Calculated properties

[HSE06 hybrid DFT] Si_3≡Si• + O near the HfO₂/Si(001) interface, d = 0.7 Å into Si, interface 2: lower Si(001)/HfO₂ (remark: one site in one model; the passivant also bonds to other atoms): net spin moment (charge state -1) = 0.00 μB, length of the O atom's shortest bond, to Si (charge state -1) = 1.629 Å, intrinsic atomic orbital (IAO) charge of the O atom (charge state -1) = -0.84 e
[rev-vdW-DF2] TS geometry for migration of atomic nitrogen into the RuAl(110) surface terminated by both Al and Ru, N areal density 1.3 × 10¹⁴ cm⁻², lowest-energy subsurface site no deeper than 2.15 Å ↔ lowest-energy site at 2.15–4.3 Å depth: largest displacement of a host atom = 0.69 Å, strain energy of the host lattice = 1.37 eV
[HISS] Si dangling bond (backed by one Ge, one O and one Si) near the interface of HfO₂/SiO₂ on Si₀.₅Ge₀.₅(001) strained to Si, 0.4 Å into the Si0.5Ge0.5 from interface 4, the lower (001) face of Si0.5Ge0.5 against SiO2, total charge 0, reaction: Si-H + H′2 → Si-H′ + HH′ (remark: one path at one site in one model; the same calculation in HSE06 missed its lab check): energy of the initial state relative to the neutral passivated site alone and H2 in the gas = -0.14 eV, energy of the transition state relative to the neutral passivated site alone and H2 in the gas = 2.33 eV
[CCSD(T)//ωB97X-D3(BJ)] the gas-phase dissociative ionization e⁻ + SiF2(OSiMe3) → SiF(OSiMe3)⁺ + F + 2 e⁻ (remark: not checked against measurements): thermochemical threshold energy at 0 K = 13.69 eV
[DD-r²SCAN] wurtzite beryllium oxide, Be monovacancy, net magnetization 3 μB (q = +1), 2 μB (q = 0) (remark: such values missed their lab check): relaxation energy (charge +1, from the geometry of charge 0) = 1.29 eV, Huang Rhys factor (charge +1, from the geometry of charge 0) = 13, effective phonon energy (charge +1, along the +1/0 configuration coordinate) = 88 meV, relaxation energy (charge 0, from the geometry of charge +1) = 1.36 eV, Huang Rhys factor (charge 0, from the geometry of charge +1) = 13, effective phonon energy (charge 0, along the +1/0 configuration coordinate) = 99 meV
[r²SCAN+rVV10 on rescaled rev-vdW-DF2 geometries] C in-diffusion at the ferromagnetic Ni(111) surface, 2.1 × 10¹⁴ C atoms/cm², migration from the most favorable site no deeper than 2.15 Å to the most favorable one 2.15–4.3 Å deep (remark: the same calculation in rev-vdW-DF2 missed its lab check): overall barrier (without zero-point energy) = 2.26 eV
[r²SCAN+rVV10] a free-standing (100) film of 6 cation layers cut from cubic (fluorite, Fm-3m) CeO2, at -2% biaxial strain, bare (remark: not checked against measurements): effective coordination number in cation layer 1 (counted from the surface, mean of both faces) = 5.4, effective coordination number in cation layer 2 (counted from the surface, mean of both faces) = 7.6, effective coordination number in cation layer 3 (counted from the surface, mean of both faces) = 7.9
[r2SCAN meta-GGA] cubic Y2O3 [Ia-3], Ni on Y's site, on the Y site with 6 O neighbours at a mean 2.28 Å, net spin 1 μB at charge -2 and 0 μB at charge -3, in a metastable form at charge -2 (remark: it has rearranged away from the named sites; the host also self-traps holes; such barriers missed their lab check, and real ones can be far lower): Marcus capture barrier (hole capture at charge -3) = 1.82 eV
[rev-vdW-DF2] substitutional defect Mg_Mo in an unsupported 2H-MoSe₂ sheet one monolayer thick (remark: such values missed their lab check): transition level above valence band (+1/0) = -0.03 eV, transition level below conduction band (+1/0) = 1.52 eV, transition level relative to the vacuum level (+1/0) = -5.56 eV, transition level above valence band (0/-1) = 0.73 eV, transition level below conduction band (0/-1) = 0.77 eV, transition level relative to the vacuum level (0/-1) = -4.81 eV
[rev-vdW-DF2] pristine Pt(111), ordered monolayer of the carboxylic acid C13H23F3O2 (R-COOH → RCOO* + ½ H2, R = 12,12,12-trifluorododecyl), packing density 4.28 molecules/nm², 2 per supercell (remark: this kind of calculation missed its lab check): monolayer thickness (from the uncoated surface's top atom to the molecules', not counting H) = 15.6 Å
[r2SCAN meta-GGA] extra Mo atom in amorphous SiOₓ with x = 1.75, charge state q = 0, lowest-energy site per supercell, averaged over supercells (remark: the glass is a bond-switching model): net spin moment = 4 μB
[HSE06 hybrid DFT] 4H-SiC [P63mc], interstitial Ta, 4H polytype, charge +2, spin 1/2, about Cs symmetry, nucleus: Si with 3 C at 1.76 to 1.92 Å and 1 Ta at 2.26 Å, 2.26 Å from the atom with the most spin: net spin on the atom (in its Voronoi cell) = -0.012 electrons, net s spin on the atom (in its PAW sphere) = -0.001 electrons, net p spin on the atom (in its PAW sphere) = -0.009 electrons, net d spin on the atom (in its PAW sphere) = 0.001 electrons
[one-shot HSE06 on r²SCAN+rVV10 orbitals and geometries] a free-standing (-111) film of 6 cation layers cut from monoclinic (P21/c) HfO2, bare, doped with 1 Mg for Hf and 1 O vacancy per 44 Å² cell, dopants in the second cation layer (remark: not checked against measurements; includes a move of the O vacancy to the surface; the k-mesh can miss a band edge): ionisation energy (face near the dopants) = 6.84 eV, electron affinity (face near the dopants) = 1.70 eV
[LAK + defect scattering theory] Al3 Y1 [#194], defect pair of an Al monovacancy and interstitial C (remark: not checked against measurements; probably only metastable against splitting into two defects; another form has nearly the same energy): residual resistivity in the dilute limit (averaged over directions) = 34.8 μΩ cm per at.%
[RPBE at r²SCAN's lattice] α-tin monoxide [#129], defect pair of substitutional N on the O site and substitutional F on the O site, charge 0, C2 symmetry, local vibrational mode: the only one (remark: its lab check passed, but had no case like this): harmonic wavenumber (72-site cell, one k-point) = 551 cm-1
[ωB97M-V/SMD//B3LYP-D4 with 12 explicit outer waters] aqueous species Bi(NH₃)₃(H₂O)₅³⁺, trigonal dodecahedral, S = 0: total intrinsic atomic orbital charge on the outer waters = 0.45 e
[RPBE//r²SCAN+rVV10] fluorinated α-Al2O3(0001), with 15.3 F per nm², ligand transfer F* + CCl4 → Cl* + CFCl3, which hands Cl to a top Al atom (originally bonded to 3 O and 3 F), 1.37 nm² cell (remark: r2SCAN+rVV10 missed its lab check on barriers; a lower path may exist; a surface atom is also pulled from its site; its electronic state is in doubt): reverse barrier (from the adsorbed products) = 0.44 eV
[HSE06 on r²SCAN geometries] amorphous indium gallium zinc oxide with an atomic ratio of In:Ga:Zn = 3:2:1, O atom (bonded to 2 In and 1 Ga; 2.35 Å from the defect) at interstitial H (charge -1; as a hydroxyl; nearest metals Ga at 2.4 Å, Ga at 2.5 Å, In at 2.6 Å, In at 2.9 Å and Ga at 3.3 Å) (remark: such values missed their lab check; a learned potential made the glass; metals trap two of the electrons, and in HSE06 such forms are almost never as stable as charge +1): quadrupole coupling C_Q of ¹⁷O = -4.68 MHz
[transition-state theory on PBEsol] a single Ru adatom at an A step (with a square microfacet), with Co in every third site of its edge, of Ru(0001) (remark: the same calculation in r2SCAN+rVV10 missed its lab check on barriers; functionals disagree on its spin; the added element's arrangement is assumed): rate per path of hopping on the terrace (25 °C) = 7.4 s⁻¹, rate per path of hopping on the terrace (100 °C) = 1600 s⁻¹, rate per path of hopping on the terrace (250 °C) = 780000 s⁻¹, rate per path of hopping on the terrace (400 °C) = 2.4e+07 s⁻¹
[HSE06 on r²SCAN geometries] amorphous In-Ga-Zn oxide (In:Ga:Zn = 2:1:2), O atom (bonded to 1 In, 1 Ga and 2 Zn at 1.88 to 2.27 Å), defect-free, quenched sample 5 (remark: such values missed their lab check; a learned potential made the glass; the sign means little, as η is near 1): quadrupole coupling C_Q of ¹⁷O = -2.67 MHz
[r2SCAN meta-GGA] a-In-Ga-O (cation ratio In:Ga = 2:1), Ga atom (bonded to 4 O; 2.15 Å from the defect) at an O vacancy (charge +2; the missing O was bonded to 3 Ga; nearest metals Ga at 2.2 Å, Ga at 2.5 Å, Ga at 2.6 Å, Ga at 2.8 Å and Ga at 3.1 Å) (remark: not checked against measurements; a learned potential made the glass; the structure isn't a minimum in HSE06; without the cell's charged background, about 0.2 eV higher per unit of positive charge; with the core hole its sign may differ): initial-state Ga 1s binding-energy shift (relative to its element's mean in the defect-free film) = 0.21 eV, initial-state Ga 1s binding-energy shift (relative to the same atom without the defect) = -0.29 eV
[PBEsol on HSE06 geometries] monoclinic gallium oxide, defect pair of substitutional Ti on the Ga site and substitutional Ge on the Ga site, charge +1, spin 1/2, on the Ga site with 4 O at a mean 1.84 Å and the Ga site with 6 O at a mean 2.00 Å, about C1 symmetry, nucleus: Ga with 4 O at 1.82 to 1.88 Å, 3.32 Å from the atom with the most spin: quadrupole coupling eQVzz/h of ⁶⁹Ga = 23.6 MHz, net spin on the atom (in its Voronoi cell) = 0.003 electrons
[r2SCAN meta-GGA] boron nitride [#186], WZ, [2-1-10] tension, other σij = 0 (remark: on a k-mesh that may miss the band edges): computed band gap (at 12.5% tensile strain) = 4.15 eV, computed band gap (at 15% tensile strain) = 3.77 eV
[r²SCAN on HSE06 geometries] m-hafnium oxide, defect pair of substitutional Lu on the Hf site and substitutional La on the Hf site, charge -1, spin 1/2, about C1 symmetry, nucleus: O with 3 Hf at 2.13 to 2.21 Å and 1 La at 2.43 Å, 4.45 Å from the atom with the most spin (remark: this charge is never the stable one; in a test radical the isotropic part was over 25% off the all-electron value): isotropic ¹⁷O hyperfine coupling a = -4.25 MHz, axial ¹⁷O hyperfine coupling b (A∥ = a + 2b) = -3.00 MHz
[HSE06 on r²SCAN geometries] a-In-Zn-O (cation ratio In:Zn = 1:2), Zn atom (bonded to 4 O; 3.81 Å from the defect) at an O vacancy (charge 0; the missing O was bonded to 1 In and 3 Zn; nearest metals Zn at 1.6 Å, In at 1.6 Å, Zn at 2.2 Å, Zn at 2.8 Å and In at 3.3 Å) (remark: such values missed their lab check; a learned potential made the glass; it may ionize in a larger cell): quadrupole coupling C_Q of ⁶⁷Zn = -10.8 MHz
[r2SCAN meta-GGA] a-Ga-Zn-O (cation ratio Ga:Zn = 1:1), Zn atom (bonded to 5 O at 2.01 to 2.25 Å), defect-free, melt-quenched sample 7 (remark: such values missed their lab check; a learned potential made the glass): quadrupole coupling C_Q of ⁶⁷Zn = 14.7 MHz, field-gradient asymmetry η = 0.42
[PBEsol ΔSCF on r²SCAN+rVV10 geometries] p(2×1)-O/Mo(110) (0.5 ML, threefold hollow), C atom (bonded to H and 2 C; one of 5 alike) of intact adsorbed aniline, coverage 0.89 × 10¹⁴ cm⁻² (remark: not checked against measurements): core-level C 1s binding-energy shift (relative to C bonded to H and 2 C in gaseous aniline, a mean over 5 such atoms, after adding the adsorbate-free surface's work function) = -0.41 eV
[r²SCAN-D4/SMD//B3LYP-D4] Si–C bond-breaking reaction of SiF₃-CH₂Si(OH)₃ (a cluster modeling SiC or SiCO) with F⁻ in water, 1 M etchant, 3 more waters treated explicitly, associative channel, distinct from the lowest-lying path found (remark: this method missed its lab check; the vibrations don't confirm a saddle): Gibbs energy barrier at 25 °C (largest rise from the reactants or any minimum reached first) = 115.4 kJ/mol
[LAK ΔSCF on r²SCAN geometries] metal-insulator-metal stack (monoclinic HfO₂(010), Mo(110) electrodes, O excess of 5.6 atoms/nm²), O atom (bonded to 3 Hf at 2.06 to 2.17 Å and 1 Mg at 2.28 Å; bonded to the added Mg; 4.4 Å into the monoclinic HfO2(010) from the electrode's outer plane) at Mg on Hf's site (3.2 Å into the monoclinic HfO2(010) from the electrode's outer plane) in a stack (remark: atoms' shifts narrowly missed their lab check; one small model of the interface; the shift's zero is unsure by a few tenths of an eV): core-level O 1s binding-energy shift (relative to the mean line 3 to 5.5 Å from the metal in the monoclinic HfO2(010) without the defect) = -0.38 eV
[r2SCAN meta-GGA] a-Ga-Zn-O (cation ratio Ga:Zn = 2:1), O atom (of a hydroxyl; neighbours Zn at 1.85 Å (which has 4 O), Zn at 1.95 Å (3 O); H at 0.988 Å; 0.99 Å from the defect) at interstitial H (charge -1; as a hydroxyl; nearest metals Zn at 2.3 Å, Ga at 2.4 Å, Ga at 2.5 Å, Zn at 2.6 Å and Ga at 3.3 Å) (remark: such values missed their lab check; a learned potential made the glass; it may ionize in a larger cell; metals trap two of the electrons): quadrupole coupling C_Q of ¹⁷O = 5.56 MHz, field-gradient asymmetry η = 0.68
[ωB97X-D3(BJ)] product complex (PC) of the gas-phase protolysis reaction Sn(N(CH₃)₂)4 + HCl → Sn(N(CH₃)₂)3Cl + HN(CH₃)₂, singlet state: Sn-N distance (bond that the reaction breaks) = 2.47 Å, Sn-N Mayer bond order (bond that the reaction breaks) = 0.35, H-Cl distance (bond that the reaction breaks) = 2.98 Å, H-Cl Mayer bond order (bond that the reaction breaks) = 0.00, Sn-Cl distance (bond that the reaction forms) = 2.38 Å, Sn-Cl Mayer bond order (bond that the reaction forms) = 0.92
[HSE06 + one-dimensional multiphonon theory] diamond cubic Si [Fd-3m], Sb on Si's site next to interstitial Si, net spin 1 μB at charge +2 and 0 μB at charge +1 (remark: it has rearranged away from the named sites; the pair isn't bound at some charges; from an extrapolated curve; other routes probably dominate; such values missed their lab check badly, and real capture can be far faster): direct multiphonon capture cross-section at 300 K (hole capture at charge +1) = 2e-18 cm², direct multiphonon capture cross-section at 150 K (hole capture at charge +1) = 8.5e-19 cm², direct multiphonon capture cross-section at 450 K (hole capture at charge +1) = 2.5e-18 cm², direct multiphonon capture coefficient at 300 K (hole capture at charge +1) = 3e-11 cm³/s, activation energy of the capture cross-section near 300 K (hole capture at charge +1) = 0.02 eV